First-principles data

1. rhombohedral LaAlO₃ (space group No. 167), Hf-Hf pair (Hf_Al–Hf_Al): HSE metastable charge-state transition level (2+/+) referenced to the VBM 5.21 eV, metastable charge-state transition level (2+/+) under the CBM 0.25 eV